DFT results

r2SCAN meta-GGA gives MnCaSiCO6 (R3, No. 146) a highest Gamma-point phonon wavenumber of the calculated cell of 1372 cm⁻¹, a maximum spin magnetic moment on a single atom of 4.398 μ_B and an energy relative to the composition-weighted average of CaMnC2O6 and CaMnSi2O6 in their R-3 forms of 31.70 meV atom⁻¹.

r2SCAN meta-GGA predicts that InHg2AgTe3Se (Cm, No. 8) has a highest Gamma-point phonon wavenumber of the calculated cell of 187.8 cm⁻¹ and an energy relative to the composition-weighted average of AgHg2InSe4 and AgHg2InTe4 in their I-42m forms of 5.671 meV atom⁻¹.

DFT (PBEsol) gives indium(III) oxide (C2/m, No. 12) a highest Gamma-point phonon wavenumber of the calculated cell of 626.9 cm⁻¹.

PET-OMat-S (machine-learned potential) gives CoMn (Pmma, No. 51) a highest Gamma-point phonon wavenumber of the calculated cell of 314.8 cm⁻¹.

PET-OMat-S (machine-learned potential) gives MnIn2 (P4/mmm) a highest Gamma-point phonon wavenumber of the calculated cell of 258.2 cm⁻¹.

HSE06 hybrid DFT gives Zn7Se4S2Te (Cm, No. 8) a highest Gamma-point phonon wavenumber of the calculated cell of 319.1 cm⁻¹ and an energy relative to the composition-weighted average of Zn7Se6Te and Zn7S6Te in their Imm2 forms of 3.495 meV atom⁻¹.

optB88-vdW predicts that Pd2SiGeS6 (Cm, No. 8) has a highest Gamma-point phonon wavenumber of the calculated cell of 529.9 cm⁻¹ and an energy relative to the composition-weighted average of PdGeS3 and PdSiS3 in their C2/m forms of 1.573 meV atom⁻¹.

r2SCAN+D3(BJ) gives Bi2Te2Se (Cm) a highest Gamma-point phonon wavenumber of the calculated cell of 158.2 cm⁻¹ and an energy relative to the composition-weighted average of Bi2Te3 and Bi2Se3 in their R-3m forms of 10.97 meV atom⁻¹.

DFT (PBEsol) gives Ba2S3 (Cmc21, No. 36) a highest Gamma-point phonon wavenumber of the calculated cell of 401.5 cm⁻¹.

r2SCAN+D3(BJ) predicts that GaTeH (P1) has a highest Gamma-point phonon wavenumber of the calculated cell of 4354 cm⁻¹.

r2SCAN meta-GGA gives SbSO3F (P21/m, No. 11) a highest Gamma-point phonon wavenumber of the calculated cell of 990.3 cm⁻¹.

r2SCAN meta-GGA predicts that In2GaAl2N5 (Cm) has a highest Gamma-point phonon wavenumber of the calculated cell of 734.3 cm⁻¹ and an energy relative to the composition-weighted average of Ga3Al2N5 and In3Al2N5 in their Imm2 forms of 9.186 meV atom⁻¹.

r2SCAN meta-GGA gives Ag2Ga2SSe3 (C2) a highest Gamma-point phonon wavenumber of the calculated cell of 338.1 cm⁻¹.

HSE06 hybrid DFT predicts that CoInK2O4 (Cm, No. 8) has a highest Gamma-point phonon wavenumber of the calculated cell of 636.7 cm⁻¹ and a maximum spin magnetic moment on a single atom of 1.815 μ_B.

PET-OMat-S (machine-learned potential) predicts that Al2MnS2Se2 (P1, No. 1) has a highest Gamma-point phonon wavenumber of the calculated cell of 406.7 cm⁻¹.

PET-MAD-S 1.6 (machine-learned potential) gives Lu3LaSe4F4 (Imm2, No. 44) a highest Gamma-point phonon wavenumber of the calculated cell of 472.5 cm⁻¹.

HSE06 hybrid DFT gives NaCs2AsBrCl5 (I4mm, No. 107) a highest Gamma-point phonon wavenumber of the calculated cell of 261.4 cm⁻¹ and an energy relative to the composition-weighted average of Cs2NaAsBr6 and Cs2NaAsCl6 in their Fm-3m forms of 3.016 meV atom⁻¹.

r2SCAN meta-GGA predicts that IrAsSe (P213, No. 198) has a highest Gamma-point phonon wavenumber of the calculated cell of 279.3 cm⁻¹.

r2SCAN meta-GGA predicts that Sn3SiS8 (P-4, No. 81) has a highest Gamma-point phonon wavenumber of the calculated cell of 531.5 cm⁻¹ and an energy relative to the composition-weighted average of SiS2 and SnS2 in their I-42d forms of -5.309 meV atom⁻¹.

SevenNet-l3i5 (machine-learned potential) gives SrSbAs2 (C2/m, No. 12) a highest Gamma-point phonon wavenumber of the calculated cell of 200.2 cm⁻¹ and an energy relative to the composition-weighted average of SrSb3 and SrAs3 in their C2/m forms of 13.12 meV atom⁻¹.

PET-MAD-S 1.6 (machine-learned potential) gives NbB4 (C2/m, No. 12) a highest Gamma-point phonon wavenumber of the calculated cell of 866.2 cm⁻¹.

DFT (PBEsol) gives InMnAgTe3 (P1, No. 1) (biaxially strained by -3% in the (100) plane) a highest Gamma-point phonon wavenumber of the calculated cell of 218.1 cm⁻¹, a maximum spin magnetic moment on a single atom of 4.089 μ_B, a strain energy per atom of 8.578 meV atom⁻¹ and a mean in-plane normal stress in the tension-positive convention of -1.423 GPa.

r2SCAN meta-GGA gives AlLaS2 (Pm, No. 6) a highest Gamma-point phonon wavenumber of the calculated cell of 404.5 cm⁻¹.

PET-MAD-S 1.6 (machine-learned potential) gives AlInB2Sb2P2 (Pmm2, No. 25) a highest Gamma-point phonon wavenumber of the calculated cell of 647.2 cm⁻¹.